{"compound": "hexagonal Ti3Al(0001) on top of W(111) (Im-3m), lattice match 4", "method": "r2SCAN+rVV10", "work of separation [J/m^2]": 4.91, "minimum interfacial distance [Å]": 2.46, "work function of the film minus that of the substrate [eV]": -0.0360}
{"compound": "Al0.3125Ga0.6875As/Al0.1875Ga0.8125As on GaAs(001)", "method": "HSE06 + SOC", "conduction band offset ΔEc (positive if lower in the first layer) [eV]": -0.112, "valence band offset ΔEv (positive if lower in the second layer) [eV]": -0.0721, "theoretical band gap of the first layer [eV]": 1.72, "theoretical band gap of the second layer [eV]": 1.53}
{"compound": "HfO2(001) (Pbca) on top of cubic In2O3(100)", "method": "r2SCAN+rVV10", "work of separation [J/m^2]": 1.87, "minimum interfacial distance [Å]": 2.06, "dipole potential step across the interface [eV]": -0.141}
{"compound": "Hf(10-10)/ML α-In2Se3 (tetrahedral In down) junction", "method": "r2SCAN+rVV10 with HSE06 band edges", "remark": "the sheet didn't stay whole; this method failed a lab check: a barrier's change between two contacts, against spectra", "Schottky barrier height for electrons [eV]": 0.423, "Schottky barrier height for holes [eV]": 1.11}